DFT results

harmonic transition-state theory on rev-vdW-DF2 gives the reaction Al(CH3CH(CH2)CH3)2(Me-amd)* → Al(CH3CH(CH2)CH3)(Me-amd)* + CH3CH(CH2)CH3* on Al-terminated Ni2Al3(10-11) (Me-amd: N,N'-dimethylacetamidinate) (remark: this method missed its lab check on barriers; the barrier may be too low, as DFT didn't follow the whole path) a lg(k$_{fwd}$/s⁻¹) at 200 °C of 8.3, a lg(k$_{fwd}$/s⁻¹) at 300 °C of 9.0, a lg(k$_{fwd}$/s⁻¹) at 400 °C of 9.6, a base-10 logarithm of the per-site reverse rate constant in s⁻¹ at 300 °C and unit coverages of -0.8 and a log10 of the reaction probability per incident gas molecule at 300 °C of 0.0.

harmonic transition-state theory on rev-vdW-DF2 gives HCN* → CH* + N* on Al-precovered Al/Co-terminated CoAl(110) (14.3 Al/nm²) (surface cell area 0.91 nm²) (remark: this method missed its lab check on clean surfaces' barriers) a lg(k$_{fwd}$/s⁻¹) at 200 °C of 4.3, a lg(k$_{fwd}$/s⁻¹) at 300 °C of 5.9, a lg(k$_{fwd}$/s⁻¹) at 400 °C of 7.0 and a log10 of the reaction probability per incident gas molecule at 300 °C of 0.0.

harmonic transition-state theory on r2SCAN+rVV10//rev-vdW-DF2 gives the reaction PH3* → PH2* + H* on Si-terminated Mo5Si3(110) (remark: the same calculation in rev-vdW-DF2 missed its lab check on barriers) a lg(k$_{fwd}$/s⁻¹) at 200 °C of 12.7, a lg(k$_{fwd}$/s⁻¹) at 300 °C of 12.8, a lg(k$_{fwd}$/s⁻¹) at 400 °C of 12.8, a base-10 logarithm of the per-site reverse rate constant in s⁻¹ at 300 °C and unit coverages of 4.0 and a log10 of the reaction probability per incident gas molecule at 300 °C of 0.0.

harmonic transition-state theory on RPBE//rev-vdW-DF2 predicts that the surface step P(CH$_{3}$)$_{3}$* → P(CH$_{3}$)$_{2}$* + CH$_{3}$* on aluminum/copper-terminated θ-CuAl$_{2}$(101) has a lg(k$_{fwd}$/s⁻¹) at 200 °C of -8.1, a lg(k$_{fwd}$/s⁻¹) at 300 °C of -4.5, a lg(k$_{fwd}$/s⁻¹) at 400 °C of -1.9, a base-10 logarithm of the per-site reverse rate constant in s⁻¹ at 300 °C and unit coverages of -5.8 and a log10 of the reaction probability per incident gas molecule at 300 °C of -17.5.

harmonic transition-state theory on rev-vdW-DF2 gives the dissociation SiCl$_{4}$* → SiCl$_{3}$* + Cl* on the mixed Ru/Si-terminated RuSi(110) surface (CsCl structure) precovered with 16.5 Ru atoms per nm² (surface cell area 0.97 nm²) (remark: this method missed its lab check on clean surfaces' barriers; the program warned about an electronic state; the saddle is mainly another motion than the bond's breaking; may be too fast, as any rise to the separated fragments isn't counted; DFT didn't follow the whole path; further bonds break past the saddle) a lg(k$_{fwd}$/s⁻¹) at 200 °C of 11.6, a lg(k$_{fwd}$/s⁻¹) at 300 °C of 11.8, a lg(k$_{fwd}$/s⁻¹) at 400 °C of 11.8 and a log10 of the reaction probability per incident gas molecule at 300 °C of 0.0.

harmonic transition-state theory on optB88-vdW//rev-vdW-DF2 gives SiBr$_{2}$CH$_{3}$* dissociation to CH$_{3}$* and SiBr$_{2}$* on the silicon-terminated hexagonal MoSi$_{2}$(10$\bar{1}$1) surface (remark: the same calculation in rev-vdW-DF2 missed its lab check on barriers; only an estimate, as no saddle converged) a lg(k$_{fwd}$/s⁻¹) at 200 °C of 4.9, a lg(k$_{fwd}$/s⁻¹) at 300 °C of 6.2, a lg(k$_{fwd}$/s⁻¹) at 400 °C of 7.1 and a base-10 logarithm of the per-site reverse rate constant in s⁻¹ at 300 °C and unit coverages of 2.5.

harmonic transition-state theory on optB88-vdW//rev-vdW-DF2 predicts that the reaction (Cp)* → cyclo[CCHCHCHCH]* + H* on Si-terminated NiSi2(111) precovered with 5.2 CH3 per nm² (surface cell area 1.15 nm²) (remark: the same calculation in rev-vdW-DF2 missed its lab check on clean surfaces' barriers) has a lg(k$_{fwd}$/s⁻¹) at 200 °C of -1.1, a lg(k$_{fwd}$/s⁻¹) at 300 °C of 1.3, a lg(k$_{fwd}$/s⁻¹) at 400 °C of 2.9 and a base-10 logarithm of the per-site reverse rate constant in s⁻¹ at 300 °C and unit coverages of 2.2.

harmonic transition-state theory on RPBE//rev-vdW-DF2 predicts that conversion of the ring species cyclo[C(CH$_{2}$CH$_{3}$)(SiH)CHCHCHCH]* to cyclo[C(CH$_{2}$CH$_{3}$)(Si)CHCHCHCH]* with release of H* onto Co/Si-terminated CoSi$_{2}$(110) has a lg(k$_{fwd}$/s⁻¹) at 200 °C of 13.0, a lg(k$_{fwd}$/s⁻¹) at 300 °C of 13.1, a lg(k$_{fwd}$/s⁻¹) at 400 °C of 13.1 and a base-10 logarithm of the per-site reverse rate constant in s⁻¹ at 300 °C and unit coverages of 8.2.

harmonic transition-state theory on r2SCAN+rVV10//rev-vdW-DF2 predicts that the reaction CH3CH2I* → C2H5* + I* on Ru(0001) precovered with 9.8 CO per nm² (1.02 nm² cell) (remark: the same calculation in rev-vdW-DF2 missed its lab check on clean surfaces' barriers) has a lg(k$_{fwd}$/s⁻¹) at 200 °C of 6.4, a lg(k$_{fwd}$/s⁻¹) at 300 °C of 7.5, a lg(k$_{fwd}$/s⁻¹) at 400 °C of 8.2 and a base-10 logarithm of the per-site reverse rate constant in s⁻¹ at 300 °C and unit coverages of 0.2.

harmonic transition-state theory on rev-vdW-DF2 predicts that the reaction Mo(PhEt)2* → Mo(cyclo[C(CHCH3)CHCHCHCHCH])(PhEt)* + H* on Mo(110) precovered with 4.6 NH per nm² (1.75 nm² cell, PhEt: ethylbenzene) (remark: this method missed its lab check on clean surfaces' barriers; the barrier may be far too high, as the path may not begin at the reactant's lowest pose; may be too fast, as any rise to the separated fragments isn't counted) has a lg(k$_{fwd}$/s⁻¹) at 200 °C of 10.2, a lg(k$_{fwd}$/s⁻¹) at 300 °C of 10.8 and a lg(k$_{fwd}$/s⁻¹) at 400 °C of 11.2.

harmonic transition-state theory on RPBE//rev-vdW-DF2 predicts that the reaction BH2F* → BH2* + F* on Rh(100) (remark: the path may rise further; only an estimate, as no saddle converged; further bonds break past the saddle) has a lg(k$_{fwd}$/s⁻¹) at 200 °C of 12.0, a lg(k$_{fwd}$/s⁻¹) at 300 °C of 12.0, a lg(k$_{fwd}$/s⁻¹) at 400 °C of 12.0, a base-10 logarithm of the per-site reverse rate constant in s⁻¹ at 300 °C and unit coverages of 6.5 and a log10 of the reaction probability per incident gas molecule at 300 °C of -2.1.

harmonic transition-state theory on r2SCAN+rVV10//rev-vdW-DF2 predicts that the elementary step SiH$_{2}$I$_{2}$* → SiH$_{2}$I* + I* on the Si termination of NbSi$_{2}$(10$\bar{1}$2) at 16.3 nm⁻² F precoverage (surface cell area 1.53 nm²) (remark: the same calculation in rev-vdW-DF2 missed its lab check on clean surfaces' barriers; the surface itself rearranges; it may split as it lands; the layer has a lower arrangement that the search missed; the layer rearranges into a higher form than its reference, and a lower one may exist; may include a further rebuilding of the surface; only an estimate, as no saddle converged) has a lg(k$_{fwd}$/s⁻¹) at 200 °C of -12.6, a lg(k$_{fwd}$/s⁻¹) at 300 °C of -8.1 and a lg(k$_{fwd}$/s⁻¹) at 400 °C of -4.9.

harmonic transition-state theory on rev-vdW-DF2 predicts that the fragmentation of surface-bound Mo(NH$_{2}$)(CO)$_{5}$ into surface-bound Mo(NH$_{2}$)(CO)$_{4}$ and CO on the (001) face of beta-Mo$_{2}$N terminated by molybdenum and nitrogen (remark: this method missed its lab check on barriers; only an estimate, as no saddle converged) has a lg(k$_{fwd}$/s⁻¹) at 200 °C of 12.2, a lg(k$_{fwd}$/s⁻¹) at 300 °C of 12.3 and a lg(k$_{fwd}$/s⁻¹) at 400 °C of 12.4.

harmonic transition-state theory on r2SCAN+rVV10//rev-vdW-DF2 predicts that the reaction Hf(NH3)CpCl* → Hf(HCl)(NH2)(Cp)* on Hf/N-terminated HfN(100) (remark: the same calculation in rev-vdW-DF2 missed its lab check on barriers; only an estimate, as no saddle converged; a reactant or product has no intact minimum) has a lg(k$_{fwd}$/s⁻¹) at 200 °C of -4.1, a lg(k$_{fwd}$/s⁻¹) at 300 °C of -0.8 and a lg(k$_{fwd}$/s⁻¹) at 400 °C of 1.5.

harmonic transition-state theory on RPBE//rev-vdW-DF2 gives the reaction AlH3(N(CH3)3)* → AlH2(N(CH3)3)* + H* on Al/Rh-terminated RhAl(110) precovered with 11.9 F per nm² (surface cell area 1.01 nm²) (remark: the surface itself rearranges; the layer rearranges into a lower form than its reference; an adsorbed state may be short-lived; it may split as it lands; the layer has a lower arrangement that the search missed; the saddle has no imaginary mode on a rigid slab; counts from the reactant's rearranged layer; may include a further rebuilding of the surface; the saddle is mainly another motion than the bond's breaking; may be too fast, as any rise to the separated fragments isn't counted) a lg(k$_{fwd}$/s⁻¹) at 200 °C of 9.8, a lg(k$_{fwd}$/s⁻¹) at 300 °C of 10.3 and a lg(k$_{fwd}$/s⁻¹) at 400 °C of 10.6.

harmonic transition-state theory on r2SCAN+rVV10//rev-vdW-DF2 gives the reaction Ru(dmbd)(CO)3* → Ru(CH3C(CH2)C(CH2)CH2)(CO)3* + H* on Al-terminated RuAl(100) precovered with 1.9 CH3CH(CH2)CH3 per nm² (1.61 nm² cell, dmbd: 2,3-dimethylbutadiene) (remark: the same calculation in rev-vdW-DF2 missed its lab check on clean surfaces' barriers; DFT didn't follow the whole path; may be too fast, as any rise to the separated fragments isn't counted) a lg(k$_{fwd}$/s⁻¹) at 200 °C of 0.8, a lg(k$_{fwd}$/s⁻¹) at 300 °C of 2.7 and a lg(k$_{fwd}$/s⁻¹) at 400 °C of 4.1.

harmonic transition-state theory on optB88-vdW//rev-vdW-DF2 gives the reaction SiH3Cl* → SiH3* + Cl* on Si-terminated MnP-type RhSi(011) (axes b < a < c) precovered with 4.4 CH2CHCH2 per nm² (surface cell area 1.58 nm²) (remark: the same calculation in rev-vdW-DF2 missed its lab check on clean surfaces' barriers; an adsorbed state may be short-lived; the layer rearranges into a higher form than its reference, and a lower one may exist; the path may rise further; only an estimate, as no saddle converged) a lg(k$_{fwd}$/s⁻¹) at 200 °C of -3.6, a lg(k$_{fwd}$/s⁻¹) at 300 °C of -1.0 and a lg(k$_{fwd}$/s⁻¹) at 400 °C of 0.9.

harmonic transition-state theory on r2SCAN+rVV10//rev-vdW-DF2 predicts that the reaction SiHOC(CH3)(CHC(CH3)(O))* → SiOC(CH3)(CHC(CH3)(O))* + H* on Ir(100) (remark: the same calculation in rev-vdW-DF2 missed its lab check on barriers; the barrier may be far too high, as the top wasn't joined to the reactant; no saddle, as the path falls straight to the products) has a lg(k$_{fwd}$/s⁻¹) at 200 °C of 9.8, a lg(k$_{fwd}$/s⁻¹) at 300 °C of 10.5, a lg(k$_{fwd}$/s⁻¹) at 400 °C of 11.0 and a base-10 logarithm of the per-site reverse rate constant in s⁻¹ at 300 °C and unit coverages of 5.2.

harmonic transition-state theory on RPBE//rev-vdW-DF2 gives the reaction Si3H8* + Cl* → SiH3SiH2SiH2* + HCl* on Si-terminated IrSi(011) (axes b < a < c) precovered with 7.6 Cl per nm² (1.57 nm² cell) (remark: the layer rearranges into a higher form than its reference, and a lower one may exist; may be too fast, as any rise to the separated fragments isn't counted) a log10 of the forward rate constant in s⁻¹ at 200 °C, per site at unit coverages of -15.8, a log10 of the forward rate constant in s⁻¹ at 300 °C, per site at unit coverages of -11.2 and a log10 of the forward rate constant in s⁻¹ at 400 °C, per site at unit coverages of -7.9.

harmonic transition-state theory on rev-vdW-DF2 gives cleavage of Si$_{2}$Cl$_{6}$* into SiCl$_{2}$SiCl$_{3}$* + Cl* on a δ-Ni$_{2}$Si(100) slab (cell axes b < a < c) terminated by Ni and pre-covered by 13.4 Si per nm² (surface cell area 1.05 nm²) (remark: this method missed its lab check on clean surfaces' barriers; the saddle is mainly another motion than the bond's breaking; may be too fast, as any rise to the separated fragments isn't counted) a lg(k$_{fwd}$/s⁻¹) at 200 °C of 7.6, a lg(k$_{fwd}$/s⁻¹) at 300 °C of 8.4, a lg(k$_{fwd}$/s⁻¹) at 400 °C of 8.9 and a log10 of the reaction probability per incident gas molecule at 300 °C of -3.8.

harmonic transition-state theory on r2SCAN+rVV10//rev-vdW-DF2 gives the reaction H$_{2}$* → 2 H* on Al-terminated Al$_{3}$Ta(110) precovered with 8.6 Cl per nm² (surface cell area 1.4 nm²) (remark: the same calculation in rev-vdW-DF2 missed its lab check on clean surfaces' barriers; the surface itself rearranges; the layer has a lower arrangement that the search missed; may include a further rebuilding of the surface; the saddle is mainly another motion than the bond's breaking) a lg(k$_{fwd}$/s⁻¹) at 200 °C of 2.8, a lg(k$_{fwd}$/s⁻¹) at 300 °C of 4.1 and a lg(k$_{fwd}$/s⁻¹) at 400 °C of 5.1.

harmonic transition-state theory on RPBE//rev-vdW-DF2 predicts that the reaction NH3* + Cl* → NH2* + HCl* on Sc/Si-terminated ScSi(010) (axes c < a < b) (remark: freeing the products takes more than this barrier; the path's real top is probably higher; only an estimate, as no saddle converged; a reactant or product has no intact minimum) has a log10 of the forward rate constant in s⁻¹ at 200 °C, per site at unit coverages of -5.6, a log10 of the forward rate constant in s⁻¹ at 300 °C, per site at unit coverages of -2.5 and a log10 of the forward rate constant in s⁻¹ at 400 °C, per site at unit coverages of -0.2.

harmonic transition-state theory on rev-vdW-DF2 gives the reaction Al(EtCp)Cl2* → AlCl2* + (EtCp)* on Al/Ir-terminated IrAl(110) (remark: this method missed its lab check on barriers; an adsorbate's ring lies on the surface, and has nearly left its metal) a lg(k$_{fwd}$/s⁻¹) at 200 °C of 7.2, a lg(k$_{fwd}$/s⁻¹) at 300 °C of 8.4 and a lg(k$_{fwd}$/s⁻¹) at 400 °C of 9.3.

harmonic transition-state theory on rev-vdW-DF2 gives the reaction Al(iPr-amd)(CH3)* → Al(CH3)* + iPr-amd* on Co(0001) (iPr-amd: N,N'-diisopropylacetamidinate) (remark: this method missed its lab check on barriers) a lg(k$_{fwd}$/s⁻¹) at 200 °C of 7.1, a lg(k$_{fwd}$/s⁻¹) at 300 °C of 8.0, a lg(k$_{fwd}$/s⁻¹) at 400 °C of 8.7 and a base-10 logarithm of the per-site reverse rate constant in s⁻¹ at 300 °C and unit coverages of 8.7.

harmonic transition-state theory on r2SCAN+rVV10//rev-vdW-DF2 gives the elementary step W(C$_{6}$H$_{6}$)$_{2}$* + * → W(C$_{6}$H$_{6}$)* + C$_{6}$H$_{6}$* on W(110) (remark: the same calculation in rev-vdW-DF2 missed its lab check on barriers; the path may rise further; only an estimate, as no saddle converged) a lg(k$_{fwd}$/s⁻¹) at 200 °C of 3.0, a lg(k$_{fwd}$/s⁻¹) at 300 °C of 4.5, a lg(k$_{fwd}$/s⁻¹) at 400 °C of 5.5 and a log10 of the reaction probability per incident gas molecule at 300 °C of 0.0.

harmonic transition-state theory on RPBE//rev-vdW-DF2 predicts that the reaction SiH2I2* → SiH2I* + I* on Si-terminated C54-TiSi2(111) precovered with 3.9 (Cp) per nm² (surface cell area 1.82 nm²) (remark: an adsorbed state may be short-lived; it may split as it lands; the layer has a lower arrangement that the search missed; the barrier may be far too high, as the top wasn't joined to the reactant; no saddle, as the path falls straight to the products; the reactant is unbound in this method, so this means little) has a lg(k$_{fwd}$/s⁻¹) at 200 °C of -8.7, a lg(k$_{fwd}$/s⁻¹) at 300 °C of -5.2 and a lg(k$_{fwd}$/s⁻¹) at 400 °C of -2.7.

harmonic transition-state theory on RPBE//rev-vdW-DF2 gives the dissociation of SiH$_{3}$N(C(CH$_{3}$)(NCH(CH$_{3}$)$_{2}$))(CH(CH$_{3}$)$_{2}$)* into SiH$_{2}$N(C(CH$_{3}$)(NCH(CH$_{3}$)$_{2}$))(CH(CH$_{3}$)$_{2}$)* and H* on Co/Si-terminated CoSi(100) (remark: a lower, chelated state may have been missed; it probably has a faster way to split) a lg(k$_{fwd}$/s⁻¹) at 200 °C of 11.0, a lg(k$_{fwd}$/s⁻¹) at 300 °C of 11.5 and a lg(k$_{fwd}$/s⁻¹) at 400 °C of 11.8.

harmonic transition-state theory on optB88-vdW//rev-vdW-DF2 gives the reaction Al(CH3CH(CH2)CH3)2* + Ni(tmeda)Cl2* → Al(CH3CH(CH2)CH3)2Cl* + Ni(tmeda)Cl* on Al-terminated NiAl(100) (tmeda: tetramethylethylenediamine) (remark: the same calculation in rev-vdW-DF2 missed its lab check on barriers; the saddle has no imaginary mode on a rigid slab; the barrier may be far too high, as the path may not begin at the reactant's lowest pose) a log10 of the forward rate constant in s⁻¹ at 200 °C, per site at unit coverages of 4.3, a log10 of the forward rate constant in s⁻¹ at 300 °C, per site at unit coverages of 6.1, a log10 of the forward rate constant in s⁻¹ at 400 °C, per site at unit coverages of 7.3 and a base-10 logarithm of the per-site reverse rate constant in s⁻¹ at 300 °C and unit coverages of 4.6.

harmonic transition-state theory on RPBE//rev-vdW-DF2 gives the elementary step CH$_{2}$NH$_{2}$* → CH$_{2}$NH* + H* at the Si/Ti-terminated (0001) surface of Ti$_{5}$Si$_{3}$ (remark: the program warned about an electronic state) a lg(k$_{fwd}$/s⁻¹) at 200 °C of 1.5, a lg(k$_{fwd}$/s⁻¹) at 300 °C of 3.6, a lg(k$_{fwd}$/s⁻¹) at 400 °C of 5.0 and a base-10 logarithm of the per-site reverse rate constant in s⁻¹ at 300 °C and unit coverages of -3.9.

harmonic transition-state theory on r2SCAN+rVV10//rev-vdW-DF2 gives the surface reaction Al(C$_{2}$H$_{5}$)Cl$_{2}$* → Al(C$_{2}$H$_{5}$)Cl* + Cl* over η2-CuAl(001) (Al/Cu termination, b < c < a setting) (remark: the same calculation in rev-vdW-DF2 missed its lab check on barriers) a lg(k$_{fwd}$/s⁻¹) at 200 °C of 5.3, a lg(k$_{fwd}$/s⁻¹) at 300 °C of 6.7, a lg(k$_{fwd}$/s⁻¹) at 400 °C of 7.7, a base-10 logarithm of the per-site reverse rate constant in s⁻¹ at 300 °C and unit coverages of 9.3 and a log10 of the reaction probability per incident gas molecule at 300 °C of 0.0.

harmonic transition-state theory on rev-vdW-DF2 predicts that the reaction SiH3N(CH3)2* → N(CH3)2* + SiH3* on Ni/Si-terminated NiSi(111) precovered with 6.9 Cl per nm² (1.16 nm² cell) (remark: this method missed its lab check on clean surfaces' barriers; the layer rearranges into a higher form than its reference, and a lower one may exist; only an estimate, as no saddle converged; may be too fast, as any rise to the separated fragments isn't counted) has a lg(k$_{fwd}$/s⁻¹) at 200 °C of -3.8, a lg(k$_{fwd}$/s⁻¹) at 300 °C of -1.2, a lg(k$_{fwd}$/s⁻¹) at 400 °C of 0.6 and a common logarithm of the reaction probability per surface collision from the gas phase at 300 °C, layer blocking not included of -12.9.

harmonic transition-state theory on optB88-vdW//rev-vdW-DF2 gives the reaction Al(N(CH3)2)(Cp)* → Al(Cp)* + N(CH3)2* on Al-terminated D023-ZrAl3(110) (remark: the same calculation in rev-vdW-DF2 missed its lab check on barriers) a lg(k$_{fwd}$/s⁻¹) at 200 °C of 5.3, a lg(k$_{fwd}$/s⁻¹) at 300 °C of 6.8, a lg(k$_{fwd}$/s⁻¹) at 400 °C of 7.8 and a base-10 logarithm of the per-site reverse rate constant in s⁻¹ at 300 °C and unit coverages of 5.8.